First-principles data

Q: What does HSE06 hybrid DFT give for ScNb3O6 (P-62m)?
A: The computed electronic band gap is 1.49 eV.

Q: What does r2SCAN meta-GGA give for tetragonal zinc cobalt tantalum nitride Zn3CoTaN4 (P-42m)?
A: The cell volume per atom is 12.3 Å³ per atom.

Q: What does r2SCAN meta-GGA give for triclinic Zr2GeO2 (P-1)?
A: The cell volume per atom is 14.9 Å³ per atom.

Task: estimate the r2SCAN meta-GGA result for rhombohedral manganese chromium vanadium telluride MnCr2VTe6 (R-3).
Answer: highest magnetic moment on any atom 4.15 μB, saturation magnetisation μ_0M_s 0.54 T, absolute spin polarisation at the Fermi level 88 % and ferromagnetic stabilization energy relative to the lowest competing magnetic order 50 meV per magnetic atom

Task: estimate the r2SCAN meta-GGA result for monoclinic zirconium molybdenum oxide ZrMoO5 (C2/c).
Answer: ΔH_f -2.71 eV atom⁻¹

Q: What does r2SCAN meta-GGA give for orthorhombic manganese ruthenium germanide MnRu3Ge6 (Pcc2)?
A: The highest magnetic moment on any atom is 2.51 μB, the saturation magnetisation μ_0M_s is 0.00 T, the absolute spin polarisation at the Fermi level is 0.00 % and the ferromagnetic stabilization energy relative to the lowest competing magnetic order is -80 meV per magnetic atom.

Q: What does r2SCAN meta-GGA give for a (20-1) slab of monoclinic Al2SiO5 (C2/m)?
A: The E_surf is 0.97 J/m².

Task: estimate the PBEsol+DMFT at 600 K with a fixed double counting, paramagnetic result for full-Heusler Co2CrGa (double counting: fixed, kelvin: 600).
Answer: band gap of the paramagnetic state from DMFT 0.0 eV, DMFT persistent local moment 2.50 μB and instantaneous on-site magnetic moment m_inst (DMFT) 3 μB

Task: estimate the r2SCAN meta-GGA result for a (310) slab of tetragonal Mg-In compound MgIn (I4_1/a).
Answer: E_surf 0.55 J/m²

Task: estimate the AFQMC on cohesion (against r2SCAN) result for cubic AlB4O6N (F-43m).
Answer: AFQMC correction to E_coh -0.02 eV atom⁻¹

Q: What does the RPA on the bulk modulus (on r2SCAN's orbitals) give for cubic francium potassium antimonide Fr2KSb (F-43m)?
A: The bulk modulus K calculated within the RPA is 14 GPa.

Q: What does PBEsol+DMFT at 600 K with a fixed double counting give for hexagonal titanium chromium germanide TiCrGe (P-62m) (double counting: fixed, kelvin: 600)?
A: The magnetic-ion character at the poorer band edge in DMFT, set to 0 if gapless or if a wide band determines the gap is 0.00 %.

Task: estimate the r2SCAN meta-GGA result for monoclinic chromium zinc germanide Cr2ZnGe (P2_1) (no spin).
Answer: calculated density 7.87 g/cm^3, atomisation energy per atom 2.78 eV atom⁻¹ and DOS at E_F 0.54 per eV per atom

Task: estimate the r2SCAN+U result for a (0001) slab of rhombohedral molybdenum oxide Mo8O21 (R-3m).
Answer: E_surf 0.14 J/m²

Q: What does r2SCAN+DMFT on the frontier bands at 600 K, paramagnetic give for orthorhombic calcium molybdenum oxide Ca2MoO4 (Pbca) (bands: r2scan, kelvin: 600)?
A: The frontier-band DMFT gap in the paramagnetic phase is 1.6 eV and the lasting local magnetic moment from dynamical mean-field theory for the frontier bands is 2 μB.

Q: What does r2SCAN+D4 give for trigonal hafnium telluride Hf2Te (P-3m1)?
A: The K_0 is 104 GPa.